{"compound": "CaLaInSn", "space_group": "Amm2", "method": "DFT-PBEsol", "v_t (polycrystal) [km s⁻¹]": 2.132, "Debye temperature (elastic) [K]": 226.2}
{"compound": "vanadium digermanide", "space_group": "I4/mmm", "method": "WC", "volume per atom [Å^3/atom]": 14}